[DFT (r2SCAN)] V2AgAl in P4/nmm: density = 6.53 g/cm³, cohesive energy = 4.15 eV/atom, states at Fermi level = 0.14 per eV per atom
[r2SCAN+rVV10] LaGeO2(PO4) in P-1: density = 5.12 g/cm³, energy above competing phases = 87 meV/atom, cohesive energy = 6.00 eV/atom
[r2SCAN+U] Li3MgNi3RuO8 in P2: density = 5.13 g/cm³, energy above competing phases = 16 meV/atom
[DFT (r2SCAN)] Li3BaHoO4 in Pnma: density = 5.85 g/cm³, energy above competing phases = 22 meV/atom
[DFT (r2SCAN)] Sr2Gd2O5 in Cmcm: density = 6.59 g/cm³, energy above competing phases = 33 meV/atom, cohesive energy = 6.23 eV/atom
[DFT (r2SCAN)] Er2FeNiC2 in P4_2/mmc: density = 8.79 g/cm³, energy above competing phases = -10 meV/atom, states at Fermi level = 0.20 per eV per atom
[r2SCAN+rVV10] Ni2HfZrS6 in P3m1: density = 5.05 g/cm³, energy above competing phases = 67 meV/atom, cohesive energy = 5.31 eV/atom, states at Fermi level = 0.23 per eV per atom
[r2SCAN+rVV10] Al2Sn3N4 in R3m: density = 5.97 g/cm³, cohesive energy = 4.78 eV/atom, states at Fermi level = 0.105 per eV per atom
[DFT (r2SCAN)] LaAu3Zn5 in P6_3/mmc: density = 10.56 g/cm³, energy above competing phases = 102 meV/atom, cohesive energy = 2.76 eV/atom, states at Fermi level = 0.42 per eV per atom
[r2SCAN+rVV10] Mn3CoP3 in Pnma: density = 6.08 g/cm³, energy above competing phases = 63 meV/atom, cohesive energy = 4.28 eV/atom, states at Fermi level = 0.42 per eV per atom
[r2SCAN+rVV10] MgF2 in P-31m, no spin: density = 3.27 g/cm³, cohesive energy = 5.03 eV/atom [lab value: MgF2 (P42/mnm): density 3.127 g/cm³ (298 K), cohesive energy 4.91 eV per atom (heats of formation)]
[r2SCAN+U] FeScTaO5 in Pbca: density = 5.83 g/cm³, energy above competing phases = 15 meV/atom
[r2SCAN+rVV10] ZrSeF2 in I-4m2: density = 4.22 g/cm³, energy above competing phases = 175 meV/atom, cohesive energy = 5.58 eV/atom
[DFT (r2SCAN)] LiMgGaAlPbBi in Pm: density = 6.02 g/cm³, energy above competing phases = 107 meV/atom, cohesive energy = 2.63 eV/atom, states at Fermi level = 0.26 per eV per atom
[DFT (r2SCAN)] Zr3Pt4Sb4 in I-42m: density = 10.02 g/cm³, energy above competing phases = -111 meV/atom, cohesive energy = 5.55 eV/atom
[DFT (PBEsol)] HfCrAs in Pnma: density = 10.99 g/cm³, energy above competing phases = 72 meV/atom, states at Fermi level = 0.47 per eV per atom
[r2SCAN+rVV10] LaAl3Te6 in P2: density = 4.90 g/cm³, energy above competing phases = 17 meV/atom, cohesive energy = 3.90 eV/atom
[DFT (r2SCAN)] Li2Ti5Se8 in C2/m: density = 5.05 g/cm³, cohesive energy = 4.50 eV/atom, states at Fermi level = 0.158 per eV per atom
[DFT (r2SCAN)] Fe24AsSe3S20 in Cmm2: density = 3.99 g/cm³, energy above competing phases = 13 meV/atom, cohesive energy = 4.28 eV/atom, states at Fermi level = 0.20 per eV per atom
[DFT (r2SCAN)] Au5Ge3F in P21/m: density = 11.86 g/cm³, energy above competing phases = 67 meV/atom, cohesive energy = 3.59 eV/atom, states at Fermi level = 0.23 per eV per atom
[DFT (r2SCAN)] Mg6As in Pmm2: density = 2.28 g/cm³, energy above competing phases = 54 meV/atom, cohesive energy = 2.11 eV/atom, states at Fermi level = 0.31 per eV per atom
[DFT (r2SCAN)] Ca3CSe in P3m1: density = 2.43 g/cm³, energy above competing phases = 100 meV/atom, cohesive energy = 4.20 eV/atom
[r2SCAN+U] PrEuTiO4 in Cc: density = 6.93 g/cm³, energy above competing phases = 18 meV/atom
[DFT (r2SCAN)] MnN in F-43m: density = 5.22 g/cm³, cohesive energy = 4.45 eV/atom, states at Fermi level = 0.695 per eV per atom